Calculated properties

Ca3 Mg1 O16 W4 in #5 by HSE06 → calculated band gap 4.90 eV
Ni9 Sc1 Y2 in #166 by PBEsol → volume 13.5 Å³/atom
Y3Sc3Al2N8 in R3m, -1.5% uniaxial strain along [1-100] by PBEsol → volume 11.5 Å³/atom
Pd4 Rh1 Zn5 in #123, +3% uniaxial strain along [001] by WC → density of states within about 0.2 eV of the Fermi level 0.354 states/eV per atom
Ga5 Mg1 Pt4 in #8, +1% uniaxial strain along [001] by CHGNet 0.3.0 (machine-learned potential) (remark: doubtful: it relaxed to a cell whose proportions differ from the given one's by over 8%) → volume 17.2 Å³/atom
hexagonal Ti3Sn, -2% biaxial strain in the (0001) plane by TASK (remark: doubtful: the average over energy may be far from the value at the Fermi level itself, and can even change the other way) → density of states within about 0.2 eV of the Fermi level 0.950 states/eV per atom
Ir1 Ta1 in #62 by PBEsol → elastic Debye temperature 297.0 K
ordered Hg0.25Zn0.75S in #38, Imm2 order by r²SCAN → energy relative to the P-43m order 8.749 meV/atom